According to HSE06+D3(BJ), a Ge-on-Al substitution (GeAl) (site 2 of 2) in Al2B3N5 (space group R3m, no. 160) (substitution level 1/8) (remark: doubtful) has a net spin moment of the cell of 0.250 μB. According to revPBE+D3(BJ), a neutral In-on-P antisite (site 3 of 3) in In5AlP6 (space group P-4m2) (24-atom cell) (remark: doubtful) has a net spin moment of the cell of 0.222 μB and a largest spin moment on one atom of 0.019 μB. According to DFT (r2SCAN), a vanadium-on-Mo substitution in beta-molybdenum disilicide (space group P6222, no. 180) (16.7% V substitution) (remark: doubtful: the moment doesn't fit the electron count, so bands are partly filled on this k-mesh) has a net spin moment of the cell of 0.501 μB and a largest spin moment on one atom of 0.308 μB. According to PBE+D3(BJ), an As-on-S substitution (AsS) (next to 3 Zr) in HfZrS2Se2 (space group P3m1, no. 156) (substitution level 1/8) (remark: doubtful) has a net spin moment of the cell of 0.310 μB and a largest spin moment on one atom of 0.043 μB. At the PBE+D3 level, a neutral Cd-site vacancy (VCd) (4-fold site) in Cd2PI (space group P3m1, no. 156) (36-atom supercell) (remark: doubtful: the moment doesn't fit the electron count, so bands are partly filled on this k-mesh) shows a net spin moment of the cell of 1 μB and a largest spin moment on one atom of 0.956 μB. At the hybrid DFT (HSE06) level, S substituting for B (6-fold site) in MnIrB2P2 (space group P1) (1 in 12) shows a net spin moment of the cell of 10.99 μB and a largest spin moment on one atom of 3.238 μB. At the DFT (PBE) level, a N-on-O substitution (NO) in wurtzite zinc oxide (substitution level 1/18) shows a net spin moment of the cell of 0.999 μB and a largest spin moment on one atom of 0.300 μB. According to DFT (LDA), an In-on-W substitution (InW) (site 3 of 4) in ordered WS1.25Se0.75 (space group Pm, no. 6) (12.5% In substitution) (remark: doubtful: the moment doesn't fit the electron count, so bands are partly filled on this k-mesh) has a net spin moment of the cell of 0.712 μB and a largest spin moment on one atom of 0.075 μB. At the AM05+U level, a vanadium-on-W substitution in ordered W0.5Mo0.5O3 (space group P4mm, no. 99) (substitution level 1/4) (remark: doubtful) shows a net spin moment of the cell of 0.102 μB and a largest spin moment on one atom of 0.009 μB. At the r2SCAN+rVV10 level, a neutral C-site vacancy (VC) (site 1 of 2) in 4H-silicon carbide (space group P63mc, no. 186) (72-atom supercell) shows a net spin moment of the cell of 2 μB and a largest spin moment on one atom of 0.110 μB. At the LAK level, a B-on-C substitution (BC) in Si2CO6 (space group C2, no. 5) (25% B substitution) shows a net spin moment of the cell of 1 μB and a largest spin moment on one atom of 0.218 μB. According to DFT (PBEsol), Au substituting for Al in delafossite CuAlO2 (space group R-3m) (1 in 7) has a net spin moment of the cell of 2 μB and a largest spin moment on one atom of 0.759 μB. According to DFT (PBEsol), a neutral As-site vacancy (VAs) (site 5 of 5) in Ga6PAs5 (space group P3m1, no. 156) (36-atom supercell) (remark: doubtful) has a net spin moment of the cell of 0.247 μB and a largest spin moment on one atom of 0.028 μB. According to DFT (PBE), an Al-on-Si substitution (AlSi) in beta-silicon nitride (substitution level 1/12) (remark: doubtful: the moment doesn't fit the electron count, so bands are partly filled on this k-mesh) has a net spin moment of the cell of 0.776 μB and a largest spin moment on one atom of 0.134 μB. According to DFT (PBE), a Si-on-As substitution (SiAs) in Ga2AlP2As (space group P3m1, no. 156) (substitution level 1/4) (remark: doubtful: the moment doesn't fit the electron count, so bands are partly filled on this k-mesh) has a net spin moment of the cell of 0.545 μB and a largest spin moment on one atom of 0.077 μB. At the PBE+D3(BJ) level, a neutral native Ga interstitial (Ga_i) in ordered Ga0.75Al0.25P (space group Pmm2, no. 25) (32-atom supercell) (remark: doubtful) shows a net spin moment of the cell of 0.000 μB and a largest spin moment on one atom of 0.000 μB. At the DFT (r2SCAN) level, a Sb-on-Mg substitution (SbMg) (site 3 of 3) in Mg6ZnO7 (space group C2/m, no. 12) (substitution level 1/18) shows a net spin moment of the cell of 0.999 μB and a largest spin moment on one atom of 0.207 μB. According to DFT (PBE), As substituting for Se (next to 3 Co and 1 Cu) in CuCo4AlSe8 (space group F-43m) (6.25% As) (remark: doubtful: the moment doesn't fit the electron count, so bands are partly filled on this k-mesh) has a net spin moment of the cell of 0.758 μB and a largest spin moment on one atom of 0.113 μB. According to rVV10, an Ag-on-Ru substitution (AgRu) in RuAl2 (space group I4/mmm, no. 139) (-0.5% biaxial strain in the (001) plane, 1/9 doping) (remark: doubtful: the moment doesn't fit the electron count, so bands are partly filled on this k-mesh) has a net spin moment of the cell of 0.600 μB and a largest spin moment on one atom of 0.087 μB. According to DFT (PBEsol), a neutral Ga-site vacancy (VGa) (site 3 of 3) in InGa3Al2N6 (space group P3m1, no. 156) (36-atom supercell) (remark: doubtful: the moment doesn't fit the electron count, so bands are partly filled on this k-mesh) has a net spin moment of the cell of 2.839 μB and a largest spin moment on one atom of 0.470 μB. According to DFT (PBE), a C-on-N substitution (CN) (next to 3 Al and 1 In) in In3GaAl2N6 (space group P3m1, no. 156) (substitution level 1/18) (remark: doubtful: the moment doesn't fit the electron count, so bands are partly filled on this k-mesh) has a net spin moment of the cell of 0.726 μB and a largest spin moment on one atom of 0.094 μB. According to DFT (r2SCAN), a Ge-on-Ga substitution (GeGa) in a sheet of ordered In0.5Ga0.5S (11.1% Ge substitution) (remark: doubtful) has a net spin moment of the cell of 0.500 μB and a largest spin moment on one atom of 0.079 μB. According to DFT (PBEsol), a Cu-on-Zn substitution (CuZn) (site 2 of 2) in ordered Mg0.5Zn0.5O (space group P3m1, no. 156) (substitution level 1/8) has a net spin moment of the cell of 1 μB and a largest spin moment on one atom of 0.568 μB. According to PW91, a neutral F-site vacancy (VF) (site 4 of 5) in Sr3CaHF7 (space group Amm2, no. 38) (24-atom supercell) has a net spin moment of the cell of 1 μB and a largest spin moment on one atom of 0.031 μB.